crystal, space group, system, method, remark, result
bare Rh(111), -, "C atom (bonded to 3 H and N; one of 9 alike) of intact adsorbed Ta(NMe2)5, coverage 1.01 per nm²", RPBE ΔSCF on r2SCAN+rVV10 geometries, "not checked against measurements; at best metastable, as a reacted form is lower; the hole is probably overscreened in this small cell; a charge-transfer final state, so the main line may lie higher", C 1s XPS chemical shift vs. C bonded to 3 H and N in gas-phase Ta[N(CH3)2]5 (adsorbate-free surface work function added) 0.03 eV
"amorphous multicomponent oxide with In, Ga and Zn cations in a mole ratio of 1:1:2", -, "O atom (bonded to 2 In and 2 Zn; 3.68 Å from the defect) at interstitial H (charge -1; as a hydroxyl; nearest metals Zn at 2.2 Å, In at 2.4 Å, Zn at 2.4 Å, Zn at 2.7 Å and Zn at 3.0 Å)", LAK on r2SCAN geometries, "such values missed their lab check; a learned potential made the glass; it may ionize in a larger cell; metals trap two of the electrons, and in HSE06 such forms are almost never as stable as charge +1", NQCC C_Q for ¹⁷O -3.57 MHz
Co(CH2CHCH2)(CO)3* → Co(CO)3* + CH2CHCH2* on Co(0001), -, -, harmonic transition-state theory on rev-vdW-DF2, this method missed its lab check on barriers; a ligand is bound by another atom than usual; it probably has a faster way to split, "log10 of the rate constant of the forward reaction in s⁻¹ at 200 °C 10.9; log10 of the rate constant of the forward reaction in s⁻¹ at 300 °C 11.4; log10 of the rate constant of the forward reaction in s⁻¹ at 400 °C 11.7; log10 of the reverse rate constant in s⁻¹ at 300 °C, per site at unit coverages 5.7"
cubic Sc2O3, -, "Mg_Sc–Vac_O center, charge +1, on the Sc site with 6 O at 2.08 to 2.16 Å, atom: O with 3 Sc at 2.06 to 2.14 Å and 1 Mg at 2.11 Å, 2.1 Å from the defect", r2SCAN ΔSCF, such values missed their lab check, O 1s BE shift vs. pristine crystal 0.18 eV; O 1s initial-state CLS vs. defect-free bulk 0.15 eV; ΔEB(O 1s) due to final-state effects (vs. the pristine host) 0.03 eV
bare W(110) surface, -, "Sn atom (bonded to 4 N, and to 3 W of the surface) of intact adsorbed Sn(NMe2)4, adsorbed at an areal density of 0.88/nm²", RPBE ΔSCF on r2SCAN+rVV10 geometries, "not checked against measurements; at best metastable, as a reacted form is lower", "core-level Sn 3d5/2 binding-energy shift (relative to Sn bonded to 4 N in gaseous Sn(NMe2)4, after adding the adsorbate-free surface's work function) -1.20 eV"
bare m-HfO2(001) surface, -, "ordered monolayer of the carboxylic acid C7HF5O2 (R-COOH → RCOO* + H*, R = pentafluorophenyl, H* on a surface anion)", r2SCAN+rVV10 on rev-vdW-DF2 geometries, "not checked against measurements; the surface may rebuild to a lower form; a small difference, which magnifies errors; at one density or more, includes a rearrangement of the surface; at one density or more, the reference surface relaxed to a lower form", reaction energy per additional molecule as coverage goes from 1.90 to 2.53 nm⁻² (negative if favourable) -3.7 eV
reaction Al(CH3CH(CH2)CH3)3* → Al(CH3CH(CH2)CH3)2* + CH3CH(CH2)CH3* on Al/Ni-terminated NiAl(110) precovered with 1.8 acac per nm², -, "1.64 nm² cell, acac: acetylacetonate", r2SCAN+rVV10//rev-vdW-DF2, the same calculation in rev-vdW-DF2 missed its lab check on clean surfaces' barriers, "activation energy from the adsorbed reactant 0.25 eV; saddle-point energy with respect to the gaseous reactant -1.11 eV; TS energy shift, covered minus clean surface, gas-referenced 0.22 eV"
"hydrogenated amorphous silicon carbide (a-SiC:H, 42 at.% H, Si40C44H60 cell)", -, "reaction Si-C + HCl → Si-Cl + H-C of one molecule with one Si-C bond, one 1.89 Å Si–C bond selected for low product energy, attacked Si with 4 C neighbours, leaving C with 1 H and 3 Si neighbours at 84°, 113° and 116° to the bond", rev-vdW-DF2 on r2SCAN+rVV10 geometries, "barely checked against measurements; the glass is a bond-switching model; probably about 0.2 eV too low, to judge by coupled cluster on molecules", transition-state energy relative to the gas-phase molecule and pristine glass 1.52 eV; ETS − E(lowest state of the molecule beside the bond) 1.41 eV
C-type Y2O3, -, "Fe_Y, Y site with 6 O ligands, mean bond length 2.28 Å, net spin moment 5 μB when the charge is 0 and 4 μB when it is -1", r²SCAN, the host also self-traps holes; such values missed their lab check, free-to-bound emission linewidth at 0 K (hole capture in charge state -1) 0.55 eV
"amorphous multicomponent oxide with In, Ga and Zn cations in a mole ratio of 5:1:6", -, "O atom (neighbours Zn at 1.92 Å (which has 3 O), Zn at 1.94 Å (4 O), Zn at 2.00 Å (4 O), In at 2.10 Å (5 O); 3.43 Å from the defect) at interstitial H (charge -1; as H on metal; nearest metals Zn at 1.6 Å, Zn at 1.9 Å, In at 2.0 Å, Zn at 2.2 Å and In at 3.4 Å)", r²SCAN, such values missed their lab check; a learned potential made the glass; usually not the lowest form at this charge, NQCC C_Q for ¹⁷O -2.45 MHz; EFG asymmetry parameter η 0.73
"amorphous multicomponent oxide with In, Ga and Zn cations in a mole ratio of 2:3:1", -, "O atom (bonded to 1 In, 2 Ga and 1 Zn; 3.43 Å from the defect) at an O vacancy (charge 0; the missing O was bonded to 2 In and 2 Ga; nearest metals Ga at 1.6 Å, In at 2.0 Å, In at 2.2 Å, Ga at 2.2 Å and Zn at 3.5 Å)", LAK on r2SCAN geometries, such values missed their lab check; a learned potential made the glass, NQCC C_Q for ¹⁷O -2.69 MHz
N2H4* decomposition to 2 NH2* on the (10-15) surface of ruthenium already carrying 1.8 cyclopentadienyl (Cp) groups per square nanometer, -, lateral cell area: 1.69 nm², rev-vdW-DF2, this method missed its lab check on clean surfaces' barriers; the clean surface's cell may differ in width, "TS energy shift, covered minus clean surface, gas-referenced 0.23 eV"
bare InP(110), -, "F atom (bonded to Mo; one of 6 alike) of intact adsorbed MoF6, coverage 0.68 per nm²", HSE06 ΔSCF on r2SCAN+rVV10 geometries, "not checked against measurements; less sure, as electrons probably drifted into a level that the hole pulls down", ΔBE(F 1s) vs. F bonded to Mo in MoF6(g) -3.85 eV
"bare α-quartz SiO2(0001), closed by siloxane bridges", -, "one impact of a neutral 50 eV Ar atom, incident along the normal, aimed at a point 0.1 Å from the highest Si atom, on a line that passes 1.57 Å from O at the top and 1.51 Å from O 0.1 Å below the top, slab at 0 K", PBEsol on r2SCAN geometries, "not checked against measurements; one trajectory, not a mean", lasting change in total energy on going from the undisturbed target and free incident particle to the relaxed target plus any departed particles at rest 3.77 eV
ordered Hf0.5Zr0.5O2, Pc, "W_Hf, polar orthorhombic phase, Hf and Zr in alternate (001) planes, charge -2, spin 1, about C1 symmetry, nucleus: Zr with 7 O at 2.06 to 2.33 Å and 1 W at 2.87 Å, 2.87 Å from the atom with the most spin", PBEsol on HSE06 geometries, hardly checked against measurements for such a metal; this charge is never the stable one; the isotropic part lacks core polarization, anisotropic component (A∥ − A_iso)/2 of the ⁹¹Zr hyperfine tensor 0.96 MHz
N2O* decomposition to NO* and N* on the (111) face of iridium carrying 3.1 acetylacetonate groups per square nanometer, -, "1.61 nm² cell, acac: acetylacetonate", rev-vdW-DF2, not checked against measurements; an adsorbed state may be short-lived; the layer rearranges into a lower form than its reference; the layer has a lower arrangement that the search missed; the search may have missed a lower arrangement of the layer, ΔE of reaction with adsorbates at infinite separation -0.65 eV